Simulation summary

C<sub>2</sub>Cr<sub>2</sub>MoNb (space group #99) was studied in r²SCAN, where its unit cell dimension a equals 3.075 Å, its cell parameter along the c axis equals 7.109 Å, its calculated density equals 7.826 g/cm³, its average nearest-neighbor distance ⟨d<sub>NN</sub>⟩ equals 2.027 Å and its shortest interatomic distance equals 1.930 Å.
The (010) surface plane of BaCaZn (space group #12) (4.4 Å thin film) was studied in GGA-PBEsol, where its surface formation energy equals 0.5 J m⁻².
Within LDA, a (10-10)-cut slab of Be<sub>2</sub>Re (thickness of about 11 Å, with substitution of the outermost Be by Hf) is found to have a density of states within about 0.2 eV of the Fermi energy of 0.498 states/eV per atom.
Within r²SCAN, Ge<sub>4</sub>Nb<sub>2</sub>TaTi<sub>3</sub> (space group #38) is found to have an average volume per atom of 16 Å³/atom.
A substitutional scandium atom (ScSb) in rhombohedral Sb (6.25% Sc substitution) was studied in LDA, where its density of states within about 0.4 eV of the Fermi energy equals 0.226 states/eV per atom.
Within r²SCAN, NbO<sub>3</sub>Sr (space group #140) is found to have a unit cell dimension a of 5.683 Å, a cell parameter along the c axis of 8.109 Å, a calculated density of 5.795 g/cm³, an average nearest-neighbor distance ⟨d<sub>NN</sub>⟩ of 2.158 Å and a shortest interatomic distance of 2.024 Å.
Within GGA-PBEsol, ordered In<sub>0.6</sub>Ga<sub>0.4</sub>As<sub>0.8</sub>Sb<sub>0.2</sub> (space group #8) is found to have a K<sub>0</sub> of 57 GPa.
Within PBEsol+DMFT, Nb<sub>3</sub>TlV<sub>2</sub> (space group #65) is found to have a largest persistent d-electron local moment in the paramagnet of 0.312 μ_B, a largest equal-time local magnetic moment of any d shell of 1.838 μ_B and a quasi-particle mass in units of the bare band mass of 1.247.
Neutral hydrogen at an interstitial site (H<sub>i</sub>) in In<sub>6</sub>O<sub>12</sub>Re (space group #148) (38 atoms per supercell, pure elements as reference) was studied in r²SCAN+rVV10 (remark: doubtful: it includes the strain energy of another functional's geometry), where its defect formation enthalpy ΔH<sub>f</sub> equals -0.1 eV.
Within PET-OMat-S (machine-learned potential), a bromine dopant on a chlorine site (BrCl) in ordered Ba<sub>2</sub>AsCl<sub>0.5</sub>I<sub>0.5</sub> (space group #10) (1 out of 4) is found to have a substitutional energy of 0.3 eV.
HfTiSnSe5S (space group Cm) was studied in GAM (remark: doubtful: it includes the strain energy of another functional's geometry), where its mixing enthalpy with respect to Cm HfTiSnS<sub>6</sub> and Cm HfTiSnSe<sub>6</sub> equals -7.107 meV atom⁻¹.
A chlorine dopant on a nitrogen site (ClN) in Ba<sub>2</sub>CuNPd (space group #123) (1 out of 6) was studied in r²SCAN+SOC, where its density of states within about 0.4 eV of the Fermi energy equals 0.265 states/eV per atom.